First-principles data

- Mo solute at the Σ9 (221)[1-10] STGB in fcc Rh, substituting for Rh, 2.31 solute atoms per nm²: PBEsol + Landauer transport (remark: the same calculation in r2SCAN missed its lab check on pure metals' clean boundaries; may not be converged) change in specific resistance relative to the clean grain boundary 0.096 fΩ m², ASR (area-specific resistance) 0.503 fΩ m², mean electron reflection probability 53.0 %, Landauer conductance per unit cross-sectional area 1.054 ×10¹⁵ S/m²
- MoP (P-6m2), Re dopant on a Mo site (Re(Mo)): DFT-r2SCAN Bader charge on Re 0.38 e, local magnetic moment on Re 0 μ_B, relaxation volume ΔV_rel -1.3 Å³, shortest Re-P interatomic distance 2.44 Å, shortest Re-Mo interatomic distance 3.17 Å
- 4H-SiC (P63mc), Sc dopant on a Si site adjacent to the C vacancy (Sc(Si)–V(C)), 4H polytype, charge 0, spin 1/2, on the hexagonal site of C and the quasi-cubic site of Si, about Cs symmetry, nucleus: Sc with 4 C at 2.13 to 2.91 Å, part of the defect, 2.84 Å from the atom with the most spin: DFT-HSE06 (remark: not checked against measurements) nuclear quadrupole coupling constant of ⁴⁵Sc -6.75 MHz, EFG asymmetry parameter η 0.74
- a-InGaZnO (In:Ga:Zn = 1:4:1), Zn atom (bonded to 5 O; 3.73 Å from the defect) at an O vacancy (charge +2; the missing O was bonded to 1 In, 1 Ga and 1 Zn; nearest metals Ga at 2.4 Å, Zn at 2.6 Å, In at 2.6 Å, Ga at 2.8 Å and Ga at 2.9 Å): DFT-r2SCAN (remark: not checked against measurements; a learned potential made the glass; without the cell's charged background, about 0.2 eV higher per unit of positive charge; with the core hole its sign may differ) initial-state Zn 1s binding energy relative to the average for zinc in the defect-free film 0.11 eV, defect-induced initial-state shift in the Zn 1s binding energy of the same atom 0.09 eV
- a free-standing (011) film of 12 cation layers cut from polar orthorhombic (Pca21) HfO2, polar axis c, bare: r2SCAN+rVV10 (remark: the same calculation in HSE06 missed its lab check; it may have no barrier to the lower form; only metastable; the k-mesh can miss a band edge) E_vac − E_VBM(bulk) at the positive polar surface 4.68 eV
- CoSi2 (Fm-3m), B migration by the interstitial mechanism, at rest B takes a site of Co and pushes that atom out: PBEsol on rescaled r2SCAN geometries (remark: not checked against measurements; the lowest interstitial has a host atom off its site, which may take a high barrier to reach; in the undisturbed crystal it would dissolve less, bind to vacancies much more strongly and perhaps move faster; reaching this path from the most stable site may cost more) classical energy barrier to three-dimensional migration (no ZPE) 2.42 eV, ZPE-corrected 3D migration barrier (ZPE from r2SCAN) 2.43 eV
- amorphous In-Ga oxide (In:Ga = 1:2), Ga atom (bonded to 5 O at 1.85 to 2.04 Å), defect-free, quenched sample 8: LAK on r2SCAN geometries (remark: such values missed their lab check; a learned potential made the glass) ⁷¹Ga quadrupole coupling constant (C_Q) -12.6 MHz
- the reaction SiH3CH3* → SiH2CH3* + H* on Si-terminated C54-TiSi2(111) precovered with 8.8 Br per nm², 1.36 nm² cell: harmonic transition-state theory on RPBE//rev-vdW-DF2 (remark: the surface itself rearranges; an adsorbed state may be short-lived; the layer has a lower arrangement that the search missed; the search may have missed a lower arrangement of the layer; may include a further rebuilding of the surface; the layer is metastable; the reactant is unbound in this method, so this means little) log10 of the forward rate coefficient in s⁻¹ at 200 °C -6.7, log10 of the forward rate coefficient in s⁻¹ at 300 °C -3.7, log10 of the forward rate coefficient in s⁻¹ at 400 °C -1.5
- sapphire (Al2O3), Cr dopant on an Al site (Cr(Al)), charge +1, spin 1, about C1 symmetry, nucleus: Cr with 6 O at 1.84 to 1.96 Å, part of the defect and with the most spin: DFT-HSE06 net spin within the atom's Voronoi cell 1.950 electrons, Ns↑ − Ns↓ in the atom's PAW sphere 0.016 electrons, p-orbital spin population in the atom's PAW sphere 0.023 electrons, integrated d spin density inside the atomic PAW sphere 1.938 electrons
- atomic N adsorbed on Ru(0001) precovered with 1.3 dmpd per nm², 1.59 nm² cell, dmpd: 2,4-dimethylpentadienyl: optB88-vdW//rev-vdW-DF2 (remark: the same calculation in rev-vdW-DF2 missed its lab check on clean surfaces) formation energy with NH3(g) and H2(g) as reference states -0.41 eV
- wurtzite CdS, interstitial Pd atom (Pd(i)), in the growth that favours it most, with chemical potentials relative to the elements of -0.16 eV for Pd: r2SCAN+rVV10 with HSE06 band edges (remark: a lower state may be missing; the defect may not keep this charge in a larger cell; an unsure finite-size correction; not checked against measurements) formation energy at the VBM for charge state +4 1.26 eV, formation energy at the VBM for charge state +3 0.64 eV
- β-Ga2O3 (C2/m), N dopant on an O site adjacent to the O vacancy (N(O)–V(O)), on the O site with 3 Ga neighbours at a mean 1.91 Å and the O site with 4 Ga neighbours at a mean 2.01 Å, net spin 0 μB at charge +1 and 1 μB at charge 0, in a metastable form at charge +1: DD-r2SCAN (remark: one charge is never the lowest (negative U)) offset ΔQ of the potential energy curve minima for charge states +1 and 0 9.11 amu^½ Å, ΔR_max between charge states +1 and 0 1.03 Å